Q: What does HSE06 hybrid DFT give for W3Ti (Pm-3n)?
A: The calculated band gap is 0.00 eV.

Task: estimate the DFT (PBEsol) result for Hg6SSe2Te3 (Pm).
Answer: bulk modulus 46 GPa

Task: estimate the DFT (PBEsol) result for BaCaAg4Si4 (Cmmm) (remark: without LO-TO splitting).
Answer: highest zone-center phonon frequency 407 cm-1

Q: What does MACE-MPA-0 (machine-learned potential) give for CdHg3Sn4Se4 (P3m1) (remark: doubtful: it relaxed to a cell whose proportions differ from the given one's by over 8%)?
A: The elastic constant C44 is 7.71 GPa, the highest zone-centre vibration of the computed cell is 138.7 cm⁻¹, the Poisson's ratio (Hill average) is 0.337, the longitudinal speed of sound in a polycrystal is 1.792 km/s, the transverse speed of sound in a polycrystal is 0.888 km/s and the elastic Debye temperature is 95.54 K.

Q: What does r2SCAN meta-GGA give for Hf2TiPt9 (P-3m1)?
A: The density is 18.97 g/cm³, the mean distance to the nearest neighbour is 2.793 Å, the lattice constant a is 5.630 Å, the lattice constant c is 6.888 Å, the mean distance from Ti to its 12 nearest neighbours is 2.800 Å and the mean distance from Hf to its 12 nearest neighbours is 2.821 Å.

Task: estimate the PET-OMat-S (machine-learned potential) result for AgAuIn2S4 (I-4) (remark: without LO-TO splitting).
Answer: highest zone-center phonon frequency 294 cm-1

Q: What does DFT (PBEsol) give for Mg2CdZnTe4 (P-4m2) (3 GPa) (remark: doubtful: two programs disagree under PBEsol)?
A: The birefringence (extraordinary less ordinary index) is -0.042.

Task: estimate the r2SCAN meta-GGA result for SnGe (P63mc) (remark: without LO-TO splitting).
Answer: highest zone-center phonon frequency 238 cm-1

Task: estimate the DFT (PBEsol) result for Mo2RuNi (I4/mmm).
Answer: density of states within about 0.2 eV of the Fermi level 0.539 states/eV per atom, mean Fermi velocity 6.184 10⁵ m/s, shear modulus (Hill average) 133.2 GPa, Young's modulus (Hill average) 345.8 GPa, elastic constant C11 381.4 GPa and elastic constant C12 261.6 GPa

Task: estimate the PBEsol+D3(BJ) result for HgTe (P3221) (+3.6% shear strain between [11-20] and [0001]).
Answer: calculated smallest direct gap 0.612 eV
In the lab, unstrained HgTe (F-43m) shows a band gap of 0.0 eV (300 K).

Q: What does r2SCAN meta-GGA give for MgHg3S2Te2 (Pm) ((001) in-plane biaxial strain of +1.6%, no out-of-plane cell relaxation)?
A: The mean distance to the nearest neighbour is 2.601 Å, the shortest distance from Mg to its first shell of neighbours is 2.442 Å and the longest distance from Mg to its first shell of neighbours is 2.442 Å.

Q: What does PET-OMat-S (machine-learned potential) give for zincblende cadmium sulphide (F-43m) (under +3% shear between [110] and [001])?
A: The energy relative to the unstrained cell is 1.954 meV/atom and the shear stress is 0.788 GPa.

Task: estimate the DFT (PBEsol) result for Mg2Pb4TeSSe4 (C2/m) (remark: without LO-TO splitting).
Answer: highest zone-center phonon frequency 207 cm-1

Task: estimate the r2SCAN meta-GGA result for AuInTeSe (P1).
Answer: mean electron effective mass 0.40 m_e

Task: estimate the GAM result for Zr3NbN4 (Pm-3m).
Answer: density of states within about 0.2 eV of the Fermi level 0.440 states/eV per atom

Q: What does HSE06 hybrid DFT give for Mg4SeTe3 (Pm)?
A: The calculated smallest direct gap is 2.913 eV.